DFT results

underdense amorphous InGaZnO4 of density 5.24 g/cm³, O atom (bonded to 2 In, 1 Ga and 1 Zn; to 1 In, 1 Ga and 1 Zn without the defect; 3.75 Å from the defect) at interstitial H (charge -1; as a hydroxyl; nearest metals Zn at 2.5 Å, Ga at 2.5 Å, In at 2.6 Å, In at 2.7 Å and Zn at 3.0 Å) by DFT-r2SCAN (remark: such values missed their lab check; a learned potential made the glass; metals trap two of the electrons, and in HSE06 such forms are almost never as stable as charge +1; includes a lasting rearrangement of the glass) -> C_Q(¹⁷O) -2.83 MHz, electric-field-gradient (EFG) asymmetry η 0.32